Germanium-site antimony (Sb_{Ge}) in barium tetragermanate (P321) (Wyckoff site 6g, x = 0.15, y = 0.66, z = 0.59) was studied in r²SCAN with HSE06 band edges (remark: The perfect crystal gains by a distortion that a defect or a carrier set off in another calculation, so it is probably unstable at 0 K, and these numbers are for the undistorted form), where its zero-phonon line for hole capture in charge state -1 equals 3.30 eV, its reorganization energy for hole capture by the q = -1 defect equals 1.50 eV, its mean phonon energy ħω for hole capture at q = -1 equals 47 meV, its classical hole capture barrier (q = -1) equals 0.54 eV, its photoluminescence peak energy for radiative recombination of a valence-band hole with the defect in charge state -1 equals 1.79 eV and its FWHM at 300 K of the luminescence from hole capture by a centre of charge -1 equals 0.74 eV.
Within r²SCAN+rVV10 with HSE06 band edges, N on Te's site in Sr3TeS2 (Immm) is found to have a ZPL (e⁻ capture at q = 0) of 1.50 eV, a dFC (electron capture, initial charge state 0) of 0.77 eV, a ⟨ħω⟩ (e⁻ capture, initial q = 0) of 18 meV, a lower bound on the HR factor for electron capture at charge 0 of 42.9, a configuration-coordinate crossing-point barrier for electron capture by the 0 charge state of 0.17 eV and an emission peak energy for radiative electron capture in charge state 0 of 0.73 eV.
Within r²SCAN with HSE06 band edges, oxygen-site nitrogen (N_{O}) in V₄Bi₆CaO₂₀ (P1̄) (atomic position 2i: 0.06, 0.81, 0.42) is found to have a ZPL (e⁻ capture at q = 0) of 2.79 eV, a dFC (electron capture, initial charge state 0) of 1.03 eV, a ⟨ħω⟩ (e⁻ capture, initial q = 0) of 63 meV, a lower bound on the HR factor for electron capture at charge 0 of 16.3, a configuration-coordinate crossing-point barrier for electron capture by the 0 charge state of 0.74 eV and an emission peak energy for radiative electron capture in charge state 0 of 1.75 eV.
Within r²SCAN with HSE06 band edges, Zn vacancy in Sr2Zn2O2SeS (P3m1) (site 1c at 2/3 1/3 0.26) is found to have a ZPL (e⁻ capture at q = -1) of 1.51 eV, a dFC (electron capture, initial charge state -1) of 0.62 eV, a ⟨ħω⟩ (e⁻ capture, initial q = -1) of 30 meV, a lower bound on the HR factor for electron capture at charge -1 of 20.7, a configuration-coordinate crossing-point barrier for electron capture by the -1 charge state of 0.32 eV and an emission peak energy for radiative electron capture in charge state -1 of 0.89 eV.